Computed values

With r2SCAN, we obtain for the (10-1) surface of Ca2HgGa [P21/m] (remark: on (10−1), next to Ca) an energy of dissociatively adsorbed NH3 with adjacent fragments, using the r²SCAN functional of -1.34 eV.
Calculations on Ni8Ir2Zn8PbTe2 [I4/mmm, no. 139] with r2SCAN yield an incompressibility of 102 GPa.
Calculations on BaTm2O4 [Pnma, no. 62] with r2SCAN yield an average volume per atom of 14.9 Å³/atom.
Calculations on Pb15PdS32 [I4, no. 79] with HSE06 yield a calculated energy band gap of 0.92 eV.